PBE predicts that ordered AgBiS1.5Te1.5 (Cm) has a mean distance from the Bi site to its first shell of neighbours of 2.747 Å. PBE+D3(BJ) predicts that ordered Bi2Se0.5Te2.5 (Cm) has a mean distance from the Bi site to its first shell of neighbours of 3.072 Å.